First-principles data

| Compound | Space group | Functional | V/N [Å³/atom] |
|---|---|---|---|
| triclinic KCrO₃F (potassium fluorochromate) | P1, no. 1 | r2SCAN | 16.0 |
| rhombohedral Al₇O₁₃PbTl₃ | R3c, no. 161 | r2SCAN | 15.9 |
| Zr15Ni16Sn14Sb2 | I-42m | r2SCAN | 19.4 |
| trigonal BiNb₁₈Sb₁₀Te₃₁ | P3m1, no. 156 | r2SCAN+rVV10 | 24.0 |
| tetragonal N₁₇Sc₁₅ | P4/nmm, no. 129 | r2SCAN+rVV10 | 11.7 |
| Rb2Pb2Ti2O7 | P-3m1 | r2SCAN | 19.9 |
| hexagonal AgC₁₈Si₁₇Ta₃₆ | P6̄m2, no. 187 | r2SCAN | 13.8 |
| rhombohedral Cs₁₀Si₄Te₃ | R3m, no. 160 | r2SCAN | 48.4 |
| orthorhombic Cl₂F₄Sr₃ | Amm2, no. 38 | r2SCAN+rVV10 | 17.7 |
| tetragonal CsN₂Ta | I4̄2d, no. 122 | HSEsol | 20.6 |
| Lu2NiGe6 | C2/m | BEEF-vdW | 18.9 |
| orthorhombic HfMg₂O₆V₂ | Pnma, no. 62 | r2SCAN+U | 10.7 |
| tetragonal As₂SiYb | I4̄2d, no. 122 | r2SCAN | 23.4 |
| trigonal C₂Hf₃Pb₂ | P3̄m1, no. 164 | r2SCAN | 19.4 |
| triclinic As₆GdIn₁₇Se₃₆ | P1, no. 1 | r2SCAN+rVV10 | 27.4 |
| triclinic Bi₃Pt₄Sb₅ | P1, no. 1 | r2SCAN | 24.0 |